monoclinic MnPt2Se6 (C2/m) by rVV10 → lowest optical phonon at the zone centre (negative if imaginary) 59.59 cm⁻¹
trigonal Zn2SeTe (P3m1), neutral Te vacancy (site 3 of 4), 48-atom cell, from the pure elements by r²SCAN → defect formation energy 3.48 eV
orthorhombic tungsten trioxide (Pbcm), vanadium-on-W substitution, 1 in 8 by GGA-PBEsol (remark: doubtful: the moment doesn't fit the electron count, so bands are partly filled on this k-mesh) → net spin moment of the cell 0.664 μB, largest spin moment on one atom 0.057 μB
triclinic lithium aluminum molybdate (P-1), vanadium-on-Mo substitution (site 1 of 2), 1 in 8 by PBEsol+U → net spin moment of the cell 1 μB, largest spin moment on one atom 0.646 μB
orthorhombic Nb2Sn3(0 0 1) surface (Cmce), 10.6 Å film by r²SCAN → mean distance to the nearest neighbour 2.802 Å, distance between the film's outermost nuclei 10.25 Å, shortest distance between two atoms 2.589 Å
BaMgS2, (001)-cut slab, about 9 Å thick (on the ordered crystal's own axes) by r²SCAN → electron affinity 1.89 eV
monoclinic Cd2HgTe3 (Cm), neutral Cd vacancy (site 2 of 4), 36-atom cell, from the pure elements by GGA-PBEsol → defect formation energy 2.23 eV
triclinic KAgReBr5Cl (P1) by GGA-PBEsol → mean electron mass 1.18 electron masses